First-principles data

With PET-MAD-S 1.6 (machine-learned potential), we obtain for tetragonal Cu2LaP2 in No. 129 a volume of 17 Å³ per atom.
Calculations on Sb substituting for W in WMo2Se2Te4 in P-6m2 (1 in 4) with DD-r²SCANH (remark: doubtful: the k-mesh, or the interpolation on it, may be too coarse) yield a calculated widest gap near the Fermi level of 0.225 eV, a net spin moment of the cell of 0.500 μB and a largest spin moment on one atom of 0.102 μB.
Calculations on a Ba-for-La substitution (Ba_La) in monoclinic ScLaGeO5 in No. 15 (1/4 substitution) with r2SCAN yield a substitution energy of 3.9 eV.
Calculations on a Ni-for-Co substitution (Ni_Co) in cubic AlCoRuTa in No. 216 (1/8 substitution) with PBEsol yield a substitution energy of 0.2 eV.
With LDA, we obtain for the (11-20) face of rhombohedral Bi2HgRb2Cs2 in No. 166 (6.4-Å-thick slab) an ionization potential of 2.4 eV.
With optB88-vdW, we obtain for a neutral Pd vacancy (V_Pd) (site 6 of 6) in triclinic InPd3As in No. 1 (supercell size: 30 atoms, reference: pure elements) (remark: doubtful: it includes the strain energy of another functional's geometry) a defect formation energy of 1.0 eV.
With HISS, we obtain for the (110) face of orthorhombic Pd3Cs2S4 in No. 69 (10.8-Å-thick slab) (remark: doubtful: it includes the strain energy of another functional's geometry) a surface energy of 0.9 J/m².
Calculations on rhombohedral Ga3InAsSb3 in No. 160 with PET-OMat-S (machine-learned potential) yield a bulk modulus of 43 GPa.
With r2SCAN, we obtain for orthorhombic InScY2N4 in No. 65 a lattice constant a of 6.703 Å, a lattice constant b of 9.528 Å and a lattice constant c of 3.372 Å.
Calculations on tetragonal AlInZr2 in No. 123 with PET-MAD-S 1.6 (machine-learned potential) yield a volume of 21 Å³ per atom.
With r2SCAN, we obtain for triclinic Ga2Ag2Mg2Se5I in No. 1 (near configuration) a shortest distance between the two I atoms of 3.967 Å.
Calculations on orthorhombic TiW2HfO8 in No. 44 with PBEsol yield a density of states within about 0.4 eV of the Fermi level of 0.433 states/eV per atom.